{"formula": "Os2Ge3", "sg": "P-4c2, tetragonal", "xc": "r²SCAN+rVV10", "net magnetic moment μ [μ_B/atom]": 0.00}
{"formula": "Ba3LaS4", "sg": "P2/c, monoclinic", "xc": "r²SCAN+rVV10", "density ρ [g/cc]": 4.65, "decomposition energy (negative if stable) [meV atom⁻¹]": 30, "cohesive energy of the solid [eV/atom]": 5.32, "N(EF) [per eV per atom]": 0.30}